Calculated properties

Formula  Case  Theory  Remark  Length of the new Si-F bond in the product [Å]
F-terminated Si(110) (one F per surface Si atom)  etch step (*Si)SiF3 + F2(g) → *SiF + SiF4(g) (F2 breaking the last Si-Si back bond; once the site has reacted with 2 F2), 1.25 nm² cell  r²SCAN+rVV10  may include the relief of strain in an etched pit  1.62